Simulation summary

Calculations on CsRb₂KAu₂Bi₂ (Pm, No. 6) with HSE (remark: doubtful: it includes the strain energy of another functional's geometry) yield an energy relative to the composition-weighted average of CsK₃Au₂Bi₂ and CsRb₃Au₂Bi₂ in their Pm forms of -0.481 meV/atom.